1. Y8Se3S4 [#12]: r2SCAN mean Bader basin volume (Y) 18.4 Å³, mean Bader basin volume (Se) 31.3 Å³, mean Bader basin volume (S) 27.9 Å³